Simulation summary

* interstitial H near the interface of SiO2 on 4H-SiC(1-100), 5.6 Å into the amorphous SiO2 from interface 2, bonded to 1 O at charge +1, bonded to 1 Si at charge -1: TASK (remark: one site in one model; shallow levels aren't counted) stable charge with the Fermi level at the VBM of 4H-SiC 1 e, stable charge with the Fermi level at the CBM of 4H-SiC -1 e